Computed values

Formula & System & Functional & Remark & Result \\
\hline
GeH$_4$ on clean Pd(111) & coverage 0.95 per nm², reacted: split into GeH (on Pd) and 3 × H (on Pd), 3 Ge-H bonds opened & rev-vdW-DF2 & the same calculation in r2SCAN+rVV10 missed its lab check & E$_{ads}$ for reactive adsorption from the gas phase (negative if exothermic) -3.55 eV \\
amorphous mixed oxide of indium, gallium and zinc in the atomic proportions 2:1:1 & O atom (neighbours Zn at 1.91 Å (which has 4 O), In at 2.09 Å (5 O), In at 2.16 Å (6 O), Ga at 2.31 Å (4 O); 2.34 Å from the defect) at an O vacancy (charge 0; the missing O was bonded to 1 In, 1 Ga and 2 Zn; nearest metals In at 1.5 Å, Ga at 1.8 Å, Zn at 1.8 Å, Zn at 2.8 Å and Ga at 3.7 Å), 1 eV broadening, energy scale calibrated to ZnO's measured peak & r²SCAN with half a core hole & such values missed their lab check; a learned potential made the glass & O K-edge absorption threshold (taken at a cross-section of 0.25 Mb) 531.34 eV; intensity-weighted mean energy of the O K-edge absorption (528–548 eV) 538.53 eV; location of the 1st of 4 maxima in the O K-edge absorption cross-section 533.6 eV; energy of the 2nd of 4 maxima in the oxygen K-edge X-ray absorption spectrum 535.4 eV; position of the 3rd of 4 oxygen K-edge X-ray absorption peaks 539.7 eV; 4th peak energy in O K-XANES (of 4 peaks) 547.2 eV \\
atom of hydrogen bound to the silicon-terminated (110) face of Mo$_3$Si already covered with 17.7 molybdenum atoms per square nanometer & 1.35 nm² cell & r²SCAN+rVV10//rev-vdW-DF2 & the same calculation in rev-vdW-DF2 missed its lab check on clean surfaces & E$_{form}$ (ref. H$_2$(g)) -1.18 eV; E$_{ads}$ − E$_{ads}$(clean surface), positive if weaker -1.04 eV \\
α-quartz SiO$_2$ & As–Sn defect pair (As$_\text{Si}$–Sn$_\text{Si}$), charge 0, spin 1/2, about C1 symmetry, nucleus: Si with 4 O at 1.60 to 1.63 Å, 3.18 Å from the atom with the most spin & r²SCAN on HSE06 geometries & this charge is never the stable one; the isotropic part lacks core polarization & isotropic hyperfine constant a(²⁹Si) -5.80 MHz; anisotropic ²⁹Si hyperfine constant b (A∥ = a + 2b) -2.18 MHz \\